DFT results

Formula & Space group & Method & Total magnetic moment per atom [μ_B/atom] \\
\hline
GdScGeH & I4/mmm & DFT (r2SCAN) & 0.00 \\